Computed values

stepped H-covered Si(001)-(2×1) with SB steps of the rebonded type, reaction SiH4(g) + H* → SiH3* + H2(g) (exchange with a surface group; the molecule's Si atom gives one of its own H atoms to the leaving group, and takes the surface's) at a surface Si atom that is rebonded to a step, surface supercell of 4.73 nm² by HSE06-D3(BJ)//r²SCAN+rVV10 (remark: not checked against measurements) => adsorption energy before reaction (negative if bound) -0.28 eV, reaction energy (from the separated reactants to the separated products) -0.27 eV, reaction energy (from the separated reactants to the adsorbed products, before desorption) -0.34 eV, desorption energy of the gaseous product 0.07 eV
unpassivated, adsorbate-free Si(001) surface, 2×1, reaction SiH4(g) → SiH3* + H* (dissociative adsorption) at neighbouring atoms of two dimers in one row (bare Ge and bare Ge), surface supercell of 2.36 nm² by HSE06-D3(BJ)//r²SCAN+rVV10 (remark: not checked against measurements) => adsorption energy before reaction (negative if bound) -0.49 eV
hydroxylated α-quartz SiO2(0001) surface with a geminal silanol density of 9.7 OH/nm², etch step (*O)SiF3 + H2O(g) → *OH + SiF3(OH)(g) (H2O breaking the last Si-O back bond; once the site has reacted with 1 HF), cell area 1.44 nm² by HSE06-D3(BJ)//r²SCAN+rVV10 (remark: not checked against measurements) => adsorption energy before reaction (negative if bound) -0.42 eV, reaction energy (from the separated reactants to the separated products) 0.13 eV, reaction energy (from the separated reactants to the separated products, at the best site found) 0.09 eV, reaction energy (from the separated reactants to the adsorbed products, before desorption) -0.38 eV, desorption energy of the gaseous product 0.51 eV
Br-terminated Ge(111), reaction H(g) + Br* → HBr(g) (abstraction by a radical) at a surface Ge atom, surface supercell of 1.25 nm² by r²SCAN+rVV10 (remark: not checked against measurements) => adsorption energy before reaction (negative if bound) -0.08 eV, reaction energy (from the separated reactants to the separated products) -0.78 eV, reaction energy (from the separated reactants to the adsorbed products, before desorption) -1.14 eV, desorption energy of the gaseous product 0.36 eV